Calculations on the chlorine-hydrogen pair (Cl$_\text{O}$–H$_\text{i}$) in m-ZrO$_{2}$ (charge +1, spin 1/2, on the O site with 3 Zr at a mean 2.09 Å, about C1 symmetry, nucleus: Zr with 7 O at 2.05 to 2.29 Å, 3.17 Å from the atom with the most spin) with r2SCAN on HSE06 geometries (remark: not checked against measurements; this charge is never the stable one) yield a quadrupole coupling eQVzz/h of ⁹¹Zr of -9.76 MHz. Calculations on Si on Hf's site next to W on Hf's site in HfZrO4 (Pc) (polar orthorhombic phase, Hf and Zr in alternate (001) planes, charge 0, spin 1, about C1 symmetry, nucleus: Zr with 7 O at 2.06 to 2.26 Å, 3.35 Å from the atom with the most spin) with DD-PBE0 on HSE06 geometries (remark: not checked against measurements) yield a quadrupole coupling eQVzz/h of ⁹¹Zr of -18.9 MHz.